Calculated properties

formula, symmetry, system, expt., method, remark, total magnetic moment per atom [μ_B/atom]
Sr3TiFeO6, R-3c, -, -, r²SCAN, -, 0.0
La2CoSnO6, P4/mmm, at a pressure of 3 GPa, -, vdW-DF-C09, doubtful, 0.1
FeBiSbTe4, -, sheet, -, GGA-PBE, -, 0.6
EuClBr, Pnma, -, -, PBE+U, -, 2.3
TbNi4Si, Cmmm, -1% biaxial strain in the (001) plane, -, GGA-PBE, -, 1.0
fcc Co, -, magnetic ordering: ferromagnetic, "Co (fcc, Fm-3m): saturation moment per atom = 1.7 μB (bulk phase value)", r²SCAN, -, 1.8
V4CoB2Ge, I4/mcm, -, -, GGA-PBE, -, 0.1
Bi2CrIrO6, P4mm, -, -, GGA-PBE, -, 0.3
Lu2CrFeO6, P21/c, -, -, PBE+U, -, 0.2
PbCaV2O6, P4/mmm, -, -, GGA-PBEsol, doubtful, 0.1
EuNb6Cd2Sn4, P6/mmm, -, -, PBE+U, -, 0.6
RhCo, R-3m, -, -, r²SCAN, -, 1.4
Co3Au3Sn2, P-6m2, -1.5% equibiaxial strain in (0001), -, GGA-PBEsol, -, 0.4
YHfFe4, F-43m, -, -, r²SCAN, -, 1.1
Ti2Fe3Ga, P63/mmc, on the lattice of Zr2Fe3Ga, -, PW91, doubtful, 0.6
VSn2, P6422, -, -, r2SCAN+rVV10, -, 0.3